Simulation summary

Within HSE06, Sb replacing Ge (Sb_Ge) in Sc4Ge2O (I4/mmm) (1 in 10) is found to have a substitution energy of -0.25 eV.
Within HSE06, Mo replacing Ti (Mo_Ti) (site 2 of 2) in Ti3C2N (C2/m) (1 in 15) (remark: doubtful: it includes the strain energy of another functional's geometry) is found to have a substitution energy of 2.45 eV.
Mn replacing Ti (Mn_Ti) in NiAs-type titanium(II) selenide (1 in 18) was studied in PBEsol (remark: doubtful: it relaxed to a cell whose proportions differ from the given one's by over 8%), where its substitution energy equals 2.11 eV.
Within HSE06, Si replacing Al (Si_Al) in Al4PtCo3 (P4/mmm) (1 in 16) is found to have a substitution energy of 0.59 eV.